compound, symmetry, system, method, remark, surface energy [J/m²]
AgCuAl2S4, I-4, (102) surface, r²SCAN+rVV10, -, 0.79
Mg2Pd6P, Immm, (101) surface, r²SCAN, -, 1.36
La3Ag2Zn2Si4, Immm, (110) surface, r²SCAN, -, 1.22
Fe2Co3Si, P-3m1, (11-20) surface, r²SCAN, -, 2.47
MnAl3, I4/mmm, (110) surface, r²SCAN, -, 1.18
In7AlP8, F-43m, (100) surface, r²SCAN+rVV10, -, 1.11
ZnIn2SnP4, I-42m, (103) surface, r²SCAN+rVV10, -, 0.98
ZnGa4As4S, R3m, (11-26) surface, r²SCAN+rVV10, may be polar, 1.05